r2SCAN on r2SCAN+rVV10 geometries predicts that an O atom (in C12H21O5Ti; bonded to C and Ti; accepting an H bond from O; one of 2 alike) of the adsorbed product of the step O-Ti(C5Me5)(OMe)2* + O3 → O-Ti(OMe)2(C5Me5O3)* (earlier: Ti(C5Me5)(OMe)3 binds at O-H and loses OMe as MeOH) on (101) face of alpha-cristobalite SiO2 carrying 4.9 hydroxyls per square nanometre as single silanols (at a coverage of 0.61/nm²) (remark: the product may have lower forms) has a Bader charge of O (ground state) of -1.18 e, a Bader charge of O (with the core hole, counting its charge) of -0.72 e, an adsorbate's gain of Bader electrons with the core hole (which overstates the charge transfer) of 0.14 and a range of the initial-state O 1s shifts over the like atoms (highest less lowest) of 0.08 eV.
DFT-r2SCAN gives an O atom (bonded to 1 Si at 1.62 Å and 1 La at 2.20 Å with an angle of 149°; bonded to the added La; 3.7 Å into the amorphous SiO2 from the electrode's outer plane) at La on Si's site (2.9 Å into the amorphous SiO2 from the electrode's outer plane) in a stack of metal-insulator-metal stack (amorphous SiO2, TiN(001) electrodes, O excess of 1.7 atoms/nm²) (remark: one small model of the interface; atoms move off their sites) a Bader charge of O (ground state) of -1.50 e and a gain of electrons on the atom with a core hole (in the bands within about 1 eV of the Fermi level) of 0.00.
DFT-r2SCAN predicts that a silicon–titanium defect pair (SiHf–TiHf) in hafnium orthosilicate [I41/amd] (net charge 0 e) has a Bader charge of O (one atom 1.1 Å from the defect's centre) of -1.59 e, a Bader charge of O (one atom 1.6 Å from the defect's centre) of -1.36 e, a Bader charge of Si (one atom 2.0 Å from the defect's centre) of 3.19 e, a Bader charge of O (one atom 2.4 Å from the defect's centre) of -1.57 e, a Bader charge of O (one atom 2.6 Å from the defect's centre) of -1.45 e and a Bader charge of O (one atom 2.7 Å from the defect's centre) of -1.47 e.
r2SCAN on r2SCAN+rVV10 geometries gives an O atom (in C4H13N2OZr; bonded to H and Zr; accepting an H bond from O) of the adsorbed product of the step O-Zr(NMe2)3* + H2O → O-Zr(NMe2)2(OH)* + HNMe2 (earlier: Zr(NMe2)4 binds at O-H and loses NMe2 as HNMe2) on hydroxylated (0001) surface of hexagonal La2O3 with 10.0 OH groups per nm² (at a coverage of 0.83/nm²) (remark: one of several forms of this termination; the surface is metastable, as it has a lower form; the product may have lower forms; a little less sure, as it converged slowly) a Bader charge of O (with the core hole, counting its charge) of -0.81 e and an adsorbate's gain of Bader electrons with the core hole (which overstates the charge transfer) of 0.19.
r2SCAN on r2SCAN+rVV10 geometries gives an O atom (bonded to C and Hf; one of 2 alike) of intact adsorbed Hf(OtBu)4 on O-precovered Ru(0001) (0.25 ML, hcp sites, 2×2) (at a coverage of 0.57/nm²) (remark: a bond of the surface opens) a Bader charge of O (ground state) of -1.22 e, a Bader charge of O (with the core hole, counting its charge) of -0.72 e, an adsorbate's gain of Bader electrons with the core hole (which overstates the charge transfer) of 0.44 and a range of the initial-state O 1s shifts over the like atoms (highest less lowest) of 0.14 eV.
r2SCAN on r2SCAN+rVV10 geometries gives an O atom (bonded to H and C, and to Pd of the surface) of intact adsorbed MeOH on bare Pd(111) (coverage 0.95 per nm²) a Bader charge of O (ground state) of -1.14 e, a Bader charge of O (with the core hole, counting its charge) of -0.81 e and an adsorbate's gain of Bader electrons with the core hole (which overstates the charge transfer) of 0.38.
r2SCAN on r2SCAN+rVV10 geometries gives an O atom (bonded to O and 2 Hf of the surface) of adsorbed atomic O on surface-fluorinated monoclinic HfO2(001) bearing 7.6 bridging fluorine atoms per square nanometer (at a coverage of 0.95/nm²) (remark: one of several forms of this termination; the surface is metastable, as it has a lower form; less sure, as electrons probably drifted into a level that the hole pulls down) a Bader charge of O (with the core hole, counting its charge) of -0.35 e and an adsorbate's gain of Bader electrons with the core hole (which overstates the charge transfer) of 0.72.
DFT-r2SCAN gives one additional O atom incorporated in an amorphous Ru50Ti50 matrix (in one cell, at the highest saddle of the easiest endless path, with nearby atoms Ti 1.92, Ti 2.00, Ti 2.02, Ru 2.11, Ru 2.19 Å away) (remark: a learned potential made the glass) a Bader charge of O of -1.28 e, a rough partial volume of O of 6.9 Å³ and a largest displacement of a host atom (one of Ru) of 0.61 Å.
DFT-r2SCAN gives titanium-site cadmium (CdTi) in tetragonal STO [I4/mcm] (charge -2, atom: O with 1 Ti at 1.81 Å, 1 Cd at 2.16 Å and 4 Sr at 2.51 to 3.11 Å, 2.2 Å from the defect) a Bader charge of O (ground state) of -1.26 e and a change in the Bader charge of O (from the perfect crystal) of 0.05 e.
DFT-r2SCAN gives a silicon–vacancy defect pair (SiY–VY) in cubic yttria (charge -2, on the Y site with 6 O at 2.25 to 2.33 Å, atom: O with 3 Y at 2.13 to 2.22 Å, 2.6 Å from the defect) a Bader charge of O (ground state) of -1.42 e and a change in the Bader charge of O (from the perfect crystal) of 0.05 e.
r2SCAN on r2SCAN+rVV10 geometries predicts that a surface O atom (bonded to 2 Al, and to Al of the adsorbate; accepting an H bond from O; level with the adsorbate-free surface's top heavy atom) beside the adsorbed product of the step O-AlMe2* + O → O-AlMe(CH2)* + OH (earlier: AlMe3 monomer binds at O-H and loses Me as CH4) on hydroxylated α-Al2O3(0001) surface with 15.3 bridging OH groups per nm² (at a coverage of 0.73/nm²) (remark: the product may have lower forms) has a Bader charge of O (ground state) of -1.65 e and a Bader charge of O (with the core hole, counting its charge) of -0.93 e.
DFT-r2SCAN gives a silicon–yttrium defect pair (SiZr–YZr) in m-zirconium dioxide (net charge -1 e) a Bader charge of O (mean over 2 atoms 2.9 Å from the defect's centre, the higher in value of 2 sorts there) of -1.31 e, a Bader charge of O (one atom 3.2 Å from the defect's centre) of -1.30 e, a Bader charge of O (one atom 3.3 Å from the defect's centre) of -1.37 e, a Bader charge of O (one atom 3.5 Å from the defect's centre) of -1.52 e, a Bader charge of O (one atom 3.8 Å from the defect's centre) of -1.37 e and a Bader charge of O (one atom 4.1 Å from the defect's centre) of -1.30 e.
DFT-r2SCAN predicts that a titanium–zinc defect pair (TiIn–ZnIn) in cubic indium(III) oxide (charge state 0, on the In site with 6 O neighbors at 2.18 Å and the In site with 6 O neighbors at 2.13–2.23 Å) has a Bader charge of O (one atom 1.4 Å from the defect's centre) of -1.25 e, a Bader charge of O (one atom 1.5 Å from the defect's centre) of -1.22 e, a Bader charge of O (mean over 3 atoms 2.6 Å from the defect's centre) of -1.28 e, a Bader charge of In (one atom 2.8 Å from the defect's centre) of 1.93 e, a Bader charge of O (one atom 2.9 Å from the defect's centre) of -1.29 e and a Bader charge of In (one atom 2.9 Å from the defect's centre) of 1.94 e.
r2SCAN on r2SCAN+rVV10 geometries predicts that a surface O atom (bonded to Zn and Ga, and to Si of the adsorbate; 0.4 Å below the adsorbate-free surface's top heavy atom) beside reacted SiH2(NEt2)2 (turned into C8H23N2Si (with H from the slab, on Ga and O)) on a-InGaZnO4 (6.9 OH/nm²) (at a coverage of 0.43/nm²) (remark: one small patch, and a learned potential made the glass; the surface is metastable, as it has a lower form; other products may be lower) has a Bader charge of O (ground state) of -1.48 e and a Bader charge of O (with the core hole, counting its charge) of -0.88 e.
DFT-r2SCAN predicts that a calcium–germanium defect pair (CaGa–GeGa) in β-gallium(III) oxide (charge state 0, at two Ga sites coordinated by 6 O at 1.94–2.07 Å and 4 O at 1.84–1.87 Å, respectively) has a Bader charge of O (one atom 1.0 Å from the defect's centre) of -1.32 e, a Bader charge of O (one atom 2.3 Å from the defect's centre) of -1.29 e, a Bader charge of O (one atom 2.4 Å from the defect's centre) of -1.32 e, a Bader charge of O (one atom 2.5 Å from the defect's centre) of -1.32 e, a Bader charge of Ga (one atom 2.8 Å from the defect's centre, the lower in value of 2 sorts there) of 1.92 e and a Bader charge of Ga (one atom 2.8 Å from the defect's centre, the higher in value of 2 sorts there) of 2.00 e.
DFT-r2SCAN predicts that a hafnium–strontium defect pair (HfAl–SrLa) in rhombohedral LAO (charge 0, atom: O with 1 Al at 1.85 Å, 1 Hf at 2.01 Å, 3 La at 2.53 to 2.99 Å and 1 Sr at 2.79 Å, 2.0 Å from the defect) has a Bader charge of O (ground state) of -1.46 e and a change in the Bader charge of O (from the perfect crystal) of 0.09 e.
DFT-r2SCAN gives an added O atom (bonded to 3 W at 2.03 to 2.08 Å; 1.3 Å outside the electrode's outer plane) at interstitial O (1.3 Å outside the electrode's outer plane) in a stack of W(110)/amorphous HfO2/W(110) with an excess of 6.2 O atoms nm⁻² (remark: one small model of the interface; the stack has a lower, rebuilt form; includes a wider rearrangement of the stack) a Bader charge of O (ground state) of -1.14 e.
r2SCAN on r2SCAN+rVV10 geometries gives an O atom (bonded to C and Ru, and to 2 Mo of the surface) of intact adsorbed Ru(acac)3 on bare Mo(110) (coverage 0.65 per nm²) (remark: partly dissociated, with a bond stretched by over 18%; at best metastable, as a reacted form is lower) a Bader charge of O (ground state) of -1.15 e, a Bader charge of O (with the core hole, counting its charge) of -0.75 e and an adsorbate's gain of Bader electrons with the core hole (which overstates the charge transfer) of 0.77.
r2SCAN on r2SCAN+rVV10 geometries predicts that an O atom (in C2H3O2; bonded to C; accepting 2 H bonds from O) of reacted acetic acid (split into C2H3O2 (on Zn) and H (on O)) on ZnO(10-10) (wurtzite), hydroxylated, with 3.0 terminal OH/nm², 3.0 bridging OH/nm² and 3.0 H2O/nm² (at a coverage of 0.75/nm²) (remark: other products may be lower) has a Bader charge of O (ground state) of -1.27 e, a Bader charge of O (with the core hole, counting its charge) of -0.73 e and an adsorbate's gain of Bader electrons with the core hole (which overstates the charge transfer) of 0.20.
DFT-r2SCAN gives an extra O atom in amorphous W2N (in one cell, at the most stable site, with nearby atoms W 2.03, W 2.03, W 2.10, W 2.35 Å away) (remark: a most stable site has a host atom moved to another place, and a lower one may have been missed; a learned potential made the glass) a Bader charge of O of -1.19 e, a rough partial volume of O of 4.4 Å³ and a largest displacement of a host atom (one of N) of 2.79 Å.
DFT-r2SCAN predicts that an added O atom (bonded to 1 Al at 1.86 Å and 3 Mo at 2.08 to 2.19 Å; 1.1 Å outside the electrode's outer plane) at interstitial O (1.1 Å outside the electrode's outer plane) in a stack of Mo(110)/amorphous Al2O3/Mo(110) with an excess of 6.2 O atoms nm⁻² (remark: one small model of the interface; the stack has a lower, rebuilt form) has a Bader charge of O (ground state) of -1.34 e.
DFT-r2SCAN predicts that a magnesium–oxygen defect pair (MgGa–OAs) in zinc-blende gallium(III) arsenide (charge -2, atom: O with 2 Ga at 1.92 Å and 1 Mg at 1.99 Å, part of the defect) has a Bader charge of O (ground state) of -1.30 e.
r2SCAN on r2SCAN+rVV10 geometries gives an O atom (bonded to 2 Si of the surface) of reacted SOCl2 (split into Cl2S (with no bond to the surface) and O (on Si)) on dimerized Si(100) (2×1) fully covered by OH/H pairs, one per dimer, with the OH groups in line along one side of the row (at a coverage of 0.85/nm²) (remark: the surface is metastable, as it has a lower form; other products may be lower) a Bader charge of O (ground state) of -1.63 e, a Bader charge of O (with the core hole, counting its charge) of -0.96 e and an adsorbate's gain of Bader electrons with the core hole (which overstates the charge transfer) of 0.28.
DFT-r2SCAN gives a magnesium–oxygen defect pair (MgGa–OP) in zinc-blende gallium(III) phosphide (charge -2, atom: O with 2 Ga at 1.90 Å and 1 Mg at 1.98 Å, part of the defect) a Bader charge of O (ground state) of -1.29 e.